When the (1 0 1) lutetium pyrogermanate surface (space group P41212) (top layer O, then O, from the bulk band edges) is calculated with r2SCAN, the conduction band minimum below the vacuum level is 3.4 eV.
We ran HSE06 on the (210) surface of Ba2MnUO6 (space group Fm-3m) (ending in O (out of Ba2O2) over MnUO3 (out of MnUO4) and Ba2O2, from the bulk band edges) and found that its conduction band minimum below the vacuum level is 2.2 eV.
We ran HSE06 on the (111) surface of wolframite-type GaTaO4 (space group P2/c) (ending in O over O and O, from the bulk band edges) and found that its conduction band minimum below the vacuum level is 3.5 eV.
We ran HSE06 on the (1 1 -2) PdTe2O5 surface (space group C2/c) (top layer O, then O and O, from the bulk band edges) and found that its conduction band minimum below the vacuum level is 2.7 eV.
We ran r2SCAN on the (0 1 1) CuZn2(AsO4)2 surface (space group P-1) (top layer Zn, then O, from the bulk band edges) and found that its conduction band minimum below the vacuum level is 5.2 eV.
We ran r2SCAN+U on the (1 1 2) cobalt chromate surface (space group Cmcm) (top layer O, then O, from the bulk band edges) and found that its conduction band minimum below the vacuum level is 5.9 eV.
We ran r2SCAN+rVV10 on the (10-11) Cu3TaTe3Se surface (space group R3m) (top layer half a layer of Cu, then Te, from the bulk band edges) and found that its conduction band minimum below the vacuum level is 3.3 eV.
When the (1 0 -1) Ag2ZnSiO4 surface (space group Pc) (top layer O, then 2 O, from the bulk band edges) is calculated with r2SCAN, the conduction band minimum below the vacuum level is 5.4 eV.
When the (0001) Rb2PbCr2O8 surface (space group R-3m) (top layer Rb, then 3 O, from the bulk band edges) is calculated with r2SCAN, the conduction band minimum below the vacuum level is 1.9 eV.
We ran HSE06 on the (0 1 0) tin monoxide surface (space group Pmn21) (top layer Sn, then O, from the bulk band edges) and found that its conduction band minimum below the vacuum level is 3.2 eV. In the lab, SnO (P4/nmm) shows an electron affinity of 3.8 eV (printed film about 4 nm thick, UPS).
We ran r2SCAN+U on the (0 1 0) Ba2YWO6 surface (space group C2/m) (top layer YWO4, then O, from the bulk band edges) and found that its conduction band minimum below the vacuum level is 2.3 eV.
We ran HSE06 on the (01-12) Rb4CdBr6 surface (space group R-3c) (top layer Br, then Rb, from the bulk band edges) and found that its conduction band minimum below the vacuum level is 3.2 eV.
When the (1 0 1) MgBeSe2 surface (space group I-42d) (top layer half a layer of Se, then Mg, from the bulk band edges) is calculated with HSE06, the conduction band minimum below the vacuum level is 2.9 eV.
When the (0 0 1) Cs2GeSe3 surface (space group C2/m) (top layer half a layer of Se, then CsGe, from the bulk band edges) is calculated with HSE06, the conduction band minimum below the vacuum level is 3.0 eV.
When the (1 1 0) C2H6KN4O4P surface (space group Fdd2) (top layer H, then O, N, C (out of CH2), 2 H (out of CH2), H, ON, OH2, 2 N and O, from the bulk band edges) is calculated with r2SCAN+rVV10, the conduction band minimum below the vacuum level is 1.0 eV.
We ran HSE06 on the (20-1) surface of Cu2InGaTe2Se2 (space group C2) (ending in CuInSe2 over Te, from the bulk band edges) and found that its conduction band minimum below the vacuum level is 4.3 eV.
We ran HSE06 on the (01-11) strontium zinc niobate surface (space group P-3m1) (top layer SrO (out of Sr3O3), then ZnNb2O6, from the bulk band edges) and found that its conduction band minimum below the vacuum level is 1.1 eV.
We ran r2SCAN on the (1 1 0) Mg3Nb2O8 surface (space group C2/m) (top layer half a layer of Mg, then O, O, Mg and Nb, from the bulk band edges) and found that its conduction band minimum below the vacuum level is 1.4 eV.
When the (1 0 0) Tl2HgSnSe4 surface (space group I-42m) (top layer 2 Se, then Tl2HgSn, from the bulk band edges) is calculated with r2SCAN+rVV10, the conduction band minimum below the vacuum level is 4.5 eV.
When the (1 1 0) HfSi2O6 surface (space group C2/c) (top layer O, then HfO, from the bulk band edges) is calculated with HSE06, the conduction band minimum below the vacuum level is 0.8 eV.
When the (01-15) 3R-copper gallium oxide surface (top layer half a layer of Cu, then O, from the bulk band edges) is calculated with r2SCAN, the conduction band minimum below the vacuum level is 3.4 eV.
We ran r2SCAN on the (0 0 1) TlIn3S5 surface (space group C2/m) (top layer half a layer of In, then S, from the bulk band edges) and found that its conduction band minimum below the vacuum level is 3.8 eV.
We ran HSE06 on the (100) surface of ZnSn2O5 (space group Cmcm) (ending in ZnSn2O5 over ZnSn2O5, from the bulk band edges) and found that its conduction band minimum below the vacuum level is 4.3 eV.
We ran HSE06 on the (0 1 1) SrLaGaS4 surface (space group P21/m) (top layer S, then Sr, from the bulk band edges) and found that its conduction band minimum below the vacuum level is 3.0 eV.
When the (0 1 1) diantimony tetroxide surface (space group Pnna) (top layer 0.5 O (out of 2 O), then half a layer of Sb, 1.5 O (out of 2 O) and Sb, from the bulk band edges) is calculated with r2SCAN, the conduction band minimum below the vacuum level is 5.2 eV.
We ran HSE06 on the (1 0 0) Eu2GeB2O8 surface (space group Pbcn) (top layer O, then B, from the bulk band edges) and found that its conduction band minimum below the vacuum level is 4.8 eV.
We ran HSE06 on the (130) surface of Sr2MnZrS5 (space group Cmc21) (ending in 2 S over S, from the bulk band edges) and found that its conduction band minimum below the vacuum level is 4.3 eV.
When the (11-20) surface of SrGe7P12 (space group R-3) (ending in P over P and SrGe, from the bulk band edges) is calculated with HSE06, the conduction band minimum below the vacuum level is 3.8 eV.
We ran HSE06 on the (100) surface of CaBiS2F (space group P4/nmm) (ending in CaBiS2F over CaBiS2F, from the bulk band edges) and found that its conduction band minimum below the vacuum level is 3.9 eV.
We ran r2SCAN on the (0 0 1) calcium carbonate surface (space group P-1) (top layer O, then O and CaC, from the bulk band edges) and found that its conduction band minimum below the vacuum level is 1.1 eV.
We ran HSE06 on the (1 1 2) AgAlGeO4 surface (space group I-4) (top layer half a layer of O, then 2 O and AgAlGe, from the bulk band edges) and found that its conduction band minimum below the vacuum level is 4.8 eV.
We ran r2SCAN on the (0 1 0) wurtz-stannite Cu2CdSiSe4 surface (top layer 2 Se, then 2 Cu, from the bulk band edges) and found that its conduction band minimum below the vacuum level is 4.2 eV.